Simulation summary

LAK on r²SCAN geometries predicts that an O atom (bonded to 2 In and 2 Zn; 3.86 Å from the defect) at an O vacancy holding one H (charge -1; as H on metal; the missing O was bonded to 1 In, 1 Ga and 1 Zn; nearest metals Zn at 2.0 Å, In at 2.1 Å, Ga at 2.2 Å, Ga at 2.6 Å and Ga at 2.9 Å) in am-InGaZnO4 (remark: such values missed their lab check; a learned potential made the glass; it may ionize in a larger cell; metals trap two of the electrons, and in HSE06 such forms are almost never as stable as charge +1) has a ¹⁷O QCC (C_Q) of -2.50 MHz.